Simulation summary

monoclinic hafnia, lithium–indium complex (Li_i–In_Hf), charge -1, spin 1/2, about C1 symmetry, nucleus: Hf with 7 O at 2.04 to 2.24 Å, 3.31 Å from the atom with the most spin; PBEsol on HSE06 geometries (remark: hardly checked against measurements for such a metal; this charge is never the stable one; the orbital term is left out, and may be large; the isotropic part lacks core polarization); isotropic ¹⁷⁷Hf hyperfine coupling a: 12.0 MHz; axial ¹⁷⁷Hf hyperfine coupling b (A∥ = a + 2b): -1.07 MHz